Formula, Symmetry, Functional, Remark, Result
As1 H2 Np2 S1, P-3m1, DFT-r2SCAN, -, magnitude of m_s(Np) with SOC 2.83 Bohr magnetons
Nb7 Zn6, R-3m, DFT-r2SCAN, -, electric field gradient (EFG) V_zz at zinc nuclei -3.15 ×10²¹ V/m²; asymmetry parameter η of the Zn EFG tensor 0.41; abs(C_Q) for Zn 9.28 MHz; highest ν_NQR(Zn) 2.70 MHz
Cu2HgSiSeS3, Cm, DFT-r2SCAN, -, r²SCAN bandgap excluding SOC 0.59 eV
Eu1 Na1 Tl2, Fm-3m, DFT-r2SCAN, -, average net Bader charge per Na atom 0.78 e; average net Bader charge per Eu atom 1.17 e; average net Bader charge per Tl atom -0.97 e
Cu1 Hf4 Mn1, P4/mmm, DFT-r2SCAN, "metallic, and in good metals electrons carry most of the heat", B/G 1.86; v_l 3.93 km s⁻¹; transverse sound velocity 2.20 km s⁻¹; mean sound velocity v_m 2.45 km s⁻¹; characteristic Debye temperature Θ 272 K; minimum lattice thermal conductivity κ_min 0.65 W/m·K
Cu3 Ge5 K2 O14, P-1, DFT-r2SCAN, -, CBM effective mass 9.00 mₑ
Hf2 Pa1 Se6, C2/m, r2SCAN+rVV10, -, worst-axis ρ_0λ 131 ×10⁻¹⁶ Ω m²; charge-current spin polarization P_j 41 %
Br2 Cl4 Pu1 Tl2, C2/m, r2SCAN+rVV10, -, magnetic moment 0.44 μ_B/atom
Zr5TaSi4, P4/m, DFT-r2SCAN, -, mean atomic volume 18.2 Å³/atom
Ag1 Bi1 K2, Cmcm, r2SCAN+rVV10, -, electric field gradient (EFG) V_zz at bismuth nuclei -23.9 ×10²¹ V/m²; asymmetry parameter η of the Bi EFG tensor 0.95; abs(C_Q) for Bi 244 MHz; highest ν_NQR(Bi) 37.5 MHz
Al1 Sc1 Se3, Ama2, GW (G0W0@r2SCAN), -, theoretical E_gap 3.10 eV
Fe3 Ni4 V1, I4/mmm, DFT-r2SCAN, -, V 3d electron count per atom (filled states) 4.0; normalized first moment of the occupied V 3d projected density of states about E_F -2.59 eV; Fe 3d electron count per atom (filled states) 6.7; normalized first moment of the occupied Fe 3d projected density of states about E_F -3.07 eV; Ni 3d electron count per atom (filled states) 8.8; normalized first moment of the occupied Ni 3d projected density of states about E_F -2.42 eV
C30H24Mo4N6Ni2O14, P-1, r2SCAN+rVV10, -, magnetic moment 0.03 μ_B/atom
Ca2 H6 Os1, Fm-3m, DFT-r2SCAN, -, mean atomic volume 10.4 Å³/atom
Cd1 Na2 S2 Se2 Sn1, C2, r2SCAN+rVV10, -, electric field gradient (EFG) V_zz at sulfur nuclei 10.4 ×10²¹ V/m²; asymmetry parameter η of the S EFG tensor 0.64; abs(C_Q) for S 17.4 MHz; highest ν_NQR(S) 9.30 MHz
Pt1 Si2 Y2, C2/m, DFT-r2SCAN, -, total spin moment (SOC included) 0.48 μB per formula unit